First-principles data

Au₃Pd₂Ir (space group #12) by BLYP -> formation energy from the elements 0.14 eV per atom
Ga₂Pb₂S₅ (space group #164) by r²SCAN (remark: doubtful: it includes the strain energy of another functional's geometry) -> formation energy from the elements -0.57 eV per atom
W6RuPt (space group P4/mmm) by PBEsol -> formation energy from the elements 0.12 eV per atom
B82 InNi₂ by PBE -> formation energy from the elements -0.01 eV per atom
ordered ZrSi₀.₅Ge₀.₅ (space group #47) by PBE -> formation energy from the elements -0.59 eV per atom
ordered AlSb₀.₅As₀.₅ (space group #156) by PBE+D3(BJ) -> formation energy from the elements -0.20 eV per atom
Hf₂ScKO₆ (space group #38) by LAK -> formation energy from the elements -3.48 eV per atom
lead iron tantalate (space group #123) by AM05 (remark: not the ground state; doubtful: it includes the strain energy of another functional's geometry) -> formation energy from the elements -1.72 eV per atom
Ti4PtSi3 (space group Pm) by PBE -> formation energy from the elements -0.73 eV per atom
ordered Sc₀.₅Al₀.₂₅Ga₀.₂₅N (space group #8) by PET-OMat-S (machine-learned potential) -> formation energy from the elements -1.23 eV per atom
BC₂O (space group #25) by SevenNet-l3i5 (machine-learned potential) -> formation energy from the elements -0.29 eV per atom
ZnMg₂O₃ (space group #15) by PBE -> formation energy from the elements -2.26 eV per atom